First-principles data

Crystal & Case & Method & Remark & log10(R_Mo(110)/R_SiO₂) for uptake at 150 °C & log10(R_Mo(110)/R_SiO₂) for uptake at 250 °C \\
\hline
pair of bare Mo(110) and, as its reference, amorphous SiO₂ with 4.1 OH/nm² & initial uptake of bis(cyclopentadienyl)dihydridomolybdenum after the inhibitor (dimethylamino)trimethylsilane (100 Pa; a full layer wherever it stays), under 10 Pa of precursor & transition-state theory on r2SCAN+rVV10 (no better than guessing on published processes) & this method missed its lab check on sticking probabilities; first steps on ideal surfaces, not a film's selectivity; one patch of a glass that a learned potential made; the slab has a lower form; this approach missed its lab check on selectivity; uptake on Mo(110) is rough; uptake on SiO2 is rough & 35.3 & 28.4 \\